amorphous In-Zn oxide (In:Zn = 1:2), O atom (bonded to 1 In and 3 Zn; 3.26 Å from the defect) at an O vacancy (charge +2; the missing O was bonded to 2 In and 2 Zn; nearest metals In at 2.4 Å, In at 2.4 Å, Zn at 2.5 Å, Zn at 2.5 Å and Zn at 2.8 Å) by HSE06 on r2SCAN geometries (remark: such values missed their lab check; a learned potential made the glass; includes a lasting rearrangement of the glass) → ¹⁷O QCC (C_Q) 2.91 MHz